Computed values

Task: estimate the optB86b-vdW result for PdNi2S4 (Cmmm, #65) (external pressure of 3 GPa).
Answer: N(E) within ~0.2 eV of EF 0.547 states/eV per atom

Task: estimate the HSE06+D3(BJ) result for ZrNb2ReS8 (P3m1).
Answer: net magnetic moment μ 0.12 Bohr magnetons per atom

Task: estimate the HISS result for Ca10CuAg (I4/mmm) (+1.2% biaxial strain in the (110) plane).
Answer: N(E) within ~0.4 eV of EF 0.789 states/eV per atom, strain energy per atom 1.652 meV per atom and mean in-plane stress σ∥ (positive = tensile) 0.518 GPa

Q: What does r2SCAN+rVV10 give for Ga4V2Zn (I4/mmm, #139)?
A: The ΔHf is -0.06 eV atom⁻¹.

Task: estimate the rVV10 result for Au2P2Se3S (Cm).
Answer: N(E) within ~0.4 eV of EF 0.222 states/eV per atom and highest Gamma-point phonon wavenumber of the calculated cell 443.2 cm-1

Q: What does r2SCAN+SOC give for SnCd4Te5 (I4/mmm, #139)?
A: The N(E) within ~0.2 eV of EF is 0.239 states/eV per atom.

Task: estimate the GGA-PBEsol result for NiZnLa2Sb2 (P-6m2, #187).
Answer: elastic stiffness coefficient c33 97.06 GPa, elastic stiffness coefficient c44 51.21 GPa, Drude ħω_p (rms average over x, y and z) 3.047 eV, ħω_p,ab 3.609 eV, bare c-axis plasma frequency ωp,c 1.340 eV and product of resistivity and electron mean free path, averaged over directions 19.73 10⁻¹⁶ Ω m²

Q: What does MACE-MPA-0 (machine-learned potential) give for Mo2Co3Cu (P-6m2)?
A: The lowest zone-center optical phonon frequency (negative if imaginary) is 61.50 cm-1.